Within MACE-MPA-0 (machine-learned potential), NiNb4 (C2/m) is found to have a lowest Γ-point phonon frequency excluding acoustic modes (imaginary reported as negative) of 78.34 cm-1.
Within GGA-PBEsol, Rh$_{7}$Zn (Fm$\bar{3}$m) is found to have a lowest Γ-point phonon frequency excluding acoustic modes (imaginary reported as negative) of 118.1 cm-1.
Within GGA-PBEsol, Zr$_{3}$Rh (Pm$\bar{3}$n) is found to have a lowest Γ-point phonon frequency excluding acoustic modes (imaginary reported as negative) of 90.54 cm-1.
La$_{6}$Al$_{2}$O (Fm$\bar{3}$m) was studied in MACE-MPA-0 (machine-learned potential), where its lowest Γ-point phonon frequency excluding acoustic modes (imaginary reported as negative) equals 19.99 cm-1.
Within PET-MAD-S 1.6+D3(BJ) (machine-learned potential), C$_{2}$H$_{6}$N$_{4}$Se$_{2}$ (P2$_{1}$/c) is found to have a lowest Γ-point phonon frequency excluding acoustic modes (imaginary reported as negative) of 56.71 cm-1.
ScMnPb (P4/nmm) was studied in SevenNet-l3i5 (machine-learned potential), where its lowest Γ-point phonon frequency excluding acoustic modes (imaginary reported as negative) equals 45.95 cm-1.
Sn3SeSTe (C2/c) was studied in SevenNet-0 (machine-learned potential), where its lowest Γ-point phonon frequency excluding acoustic modes (imaginary reported as negative) equals -81.59 cm-1.
Within PET-OMat-S (machine-learned potential), MgMn$_{6}$Se$_{5}$Te$_{2}$ (R3m) is found to have a lowest Γ-point phonon frequency excluding acoustic modes (imaginary reported as negative) of 19.27 cm-1.
Ti3Pt2NiGe3 (P3m1) was studied in PET-OMat-S+D3(BJ) (machine-learned potential), where its lowest Γ-point phonon frequency excluding acoustic modes (imaginary reported as negative) equals 69.56 cm-1.
Within LDA, elemental chlorine (Cl) (Cmce) (under 6 GPa) is found to have a lowest Γ-point phonon frequency excluding acoustic modes (imaginary reported as negative) of 64.61 cm-1.
Within r²SCAN, ordered Hf$_{0.5}$Zr$_{0.5}$B (P4/mmm) (at the lattice parameters of HfZrC$_{2}$) is found to have a lowest Γ-point phonon frequency excluding acoustic modes (imaginary reported as negative) of 149.5 cm-1.
Within GGA-PBEsol, Cd$_{6}$Zn (R$\bar{3}$) is found to have a lowest Γ-point phonon frequency excluding acoustic modes (imaginary reported as negative) of 34.63 cm-1.
SrCuSb (P4/nmm) was studied in LDA (remark: doubtful: differences from other cells or methods may come from unequal k-meshes, smearings or other settings), where its lowest Γ-point phonon frequency excluding acoustic modes (imaginary reported as negative) equals 43.44 cm-1.
Co$_{2}$HfZr$_{2}$S$_{8}$ (C2/m) was studied in PET-OMat-S (machine-learned potential), where its lowest Γ-point phonon frequency excluding acoustic modes (imaginary reported as negative) equals 94.35 cm-1.
TaPd6Sb (P4/mmm) was studied in r²SCAN, where its lowest Γ-point phonon frequency excluding acoustic modes (imaginary reported as negative) equals 71.96 cm-1.
MgCrRh2 (P4/mmm) was studied in HSE06, where its lowest Γ-point phonon frequency excluding acoustic modes (imaginary reported as negative) equals 148.1 cm-1.
Within GFN1-xTB (tight binding), NbWSe$_{4}$ (Cm) is found to have a lowest Γ-point phonon frequency excluding acoustic modes (imaginary reported as negative) of 82.57 cm-1.
Within MEAM (force field), MnFe$_{2}$Co$_{2}$ (Fmm2) is found to have a lowest Γ-point phonon frequency excluding acoustic modes (imaginary reported as negative) of 45.38 cm-1.
ZnAlGaSe2Te2 (C2) was studied in GGA-PBEsol, where its lowest Γ-point phonon frequency excluding acoustic modes (imaginary reported as negative) equals 63.97 cm-1, its average ε$_{∞}$ equals 8.638 and its static refractive index n(0) averaged over directions equals 2.939.
Within SevenNet-l3i5 (machine-learned potential), GaGeBi$_{2}$ (Fm$\bar{3}$m) is found to have a lowest Γ-point phonon frequency excluding acoustic modes (imaginary reported as negative) of 37.35 cm-1.
FeCo$_{2}$Pd (P3m1) was studied in EAM (force field), where its lowest Γ-point phonon frequency excluding acoustic modes (imaginary reported as negative) equals 73.14 cm-1.
SnB$_{2}$O$_{3}$F$_{2}$ (P31m) was studied in SevenNet-0 (machine-learned potential), where its lowest Γ-point phonon frequency excluding acoustic modes (imaginary reported as negative) equals 104.3 cm-1.
Ni$_{2}$Cu$_{7}$ (Immm) was studied in r²SCAN, where its lowest Γ-point phonon frequency excluding acoustic modes (imaginary reported as negative) equals 56.46 cm-1.
Within r²SCAN, Ag$_{3}$In$_{2}$ (P$\bar{3}$m1) is found to have a lowest Γ-point phonon frequency excluding acoustic modes (imaginary reported as negative) of 51.59 cm-1.
CaCu$_{2}$In$_{2}$S$_{5}$ (P1) was studied in PET-OMAD-S (machine-learned potential), where its lowest Γ-point phonon frequency excluding acoustic modes (imaginary reported as negative) equals 37.42 cm-1.
Within Stillinger-Weber (force field), ordered CdSe$_{0.125}$Te$_{0.875}$ (Pmm2) is found to have a lowest Γ-point phonon frequency excluding acoustic modes (imaginary reported as negative) of 49.91 cm-1.
W6IrRh (Pm-3) was studied in GGA-PBEsol, where its lowest Γ-point phonon frequency excluding acoustic modes (imaginary reported as negative) equals 85.30 cm-1.
Within PET-MAD-S 1.6 (machine-learned potential), Ba2SbVN4 (P4mm) is found to have a lowest Γ-point phonon frequency excluding acoustic modes (imaginary reported as negative) of 82.34 cm-1.
Within MACE-MPA-0 (machine-learned potential), ZrNi$_{2}$Si$_{5}$ (I4/mmm) is found to have a lowest Γ-point phonon frequency excluding acoustic modes (imaginary reported as negative) of -36.08 cm-1.
Within PET-OMat-S (machine-learned potential), Co3IrN (Pm-3m) is found to have a lowest Γ-point phonon frequency excluding acoustic modes (imaginary reported as negative) of 85.75 cm-1.
Within MACE-MPA-0 (machine-learned potential), MgAu$_{4}$P$_{2}$ (P4$_{2}$/mnm) is found to have a lowest Γ-point phonon frequency excluding acoustic modes (imaginary reported as negative) of -34.28 cm-1.
Ba$_{2}$CoAu (R3m) was studied in PET-OMat-S (machine-learned potential), where its lowest Γ-point phonon frequency excluding acoustic modes (imaginary reported as negative) equals 49.29 cm-1.